First-principles data

We ran DFT-PBE on Nb$_5$Ta$_3$N$_8$ (P3m1, no. 156) (-2.4% (0001) biaxial strain) and found that its density of states within about 0.4 eV of the Fermi level is 0.092 states/eV per atom.
When Si8Ge3C3Sn2 (P3m1) (-1% uniaxial strain along [0001]) is calculated with DFT-r2SCAN, the volume is 18 Å³/atom.